Computed values

COOH on EtCp-precovered Ru(0001) (1.3 EtCp/nm²), 1.59 nm² of surface per periodic cell | rev-vdW-DF2 (remark: this method missed its lab check on clean surfaces; the clean surface's cell may differ in width) | adsorption energy difference from the bare surface (positive if weaker) -0.14 eV
NH2 adsorbed on the Ir(111) surface with 1.9 preadsorbed acetylacetonate ligands per nm², 1.61 nm² cell, acac: acetylacetonate | r2SCAN+rVV10//rev-vdW-DF2 (remark: the same calculation in rev-vdW-DF2 missed its lab check on clean surfaces; the clean surface's cell may differ in width) | adsorption energy difference from the bare surface (positive if weaker) 0.19 eV
SiH2Cl2* on Si-terminated C54-TiSi2(111) precovered by Br* at 8.8 nm⁻², 1.36 nm² of surface per periodic cell | rev-vdW-DF2 (remark: this method missed its lab check on clean surfaces; the surface itself rearranges; the layer rearranges into a lower form than its reference; an adsorbed state may be short-lived; the search may have missed a lower arrangement of the layer; may include a further rebuilding of the surface; the layer is metastable; it binds differently on the clean surface) | adsorption energy difference from the bare surface (positive if weaker) 0.16 eV
OH on Mo(110) with 1.7 preadsorbed (CH3)3CN per nm², 1.75 nm² of surface per periodic cell | optB88-vdW//rev-vdW-DF2 (remark: the same calculation in rev-vdW-DF2 missed its lab check on clean surfaces; the clean surface's cell may differ in width) | adsorption energy difference from the bare surface (positive if weaker) 0.01 eV